NaCrTe2 (No. 227)
functional: r²SCAN+rVV10
bulk modulus K: 44 GPa